| Formula | Symmetry | Functional | Mixing energy relative to CuAlO2 and AgAlO2 in the R-3m structure [meV per atom] |
|---|---|---|---|
| Ag2Al3CuO6 | C2/m | LDA | 13.77 |